Simulation summary

Crystal  Space group  Case  experiment  Functional  Refractive index at 589 nm including excitonic effects
zincblende AlN  -  under 9 GPa  AlN (P63mc) at ambient pressure: refractive index 2.15 (at 413.3 nm)  G0W0+BSE  2.171
monoclinic AlBiO3  P2_1/m  -  -  HSE06+BSE  2.360
orthorhombic Al4CO4  Cmc2_1  (001) in-plane biaxial strain of +2%  unstrained Al4CO4 (orthorhombic): refractive index 2.01 (at 589 nm, greatest principal value)  G0W0+BSE  1.861
monoclinic As2O5  C2/c  -  -  HSE06+BSE  2.025
BeZn3S4  P-43m  -  -  HSE06+BSE  2.552
monoclinic B2Ge2H12N2  P2_1/c  under 1 GPa  -  G0W0+BSE  1.910
tetragonal F4Tl2Zn  I4/mmm  -  -  G0W0+BSE  1.869
orthorhombic BaO3Ti  Amm2  -  refractive index 2.395 (orthorhombic, at 589 nm, least principal value)  HSE06+BSE  2.451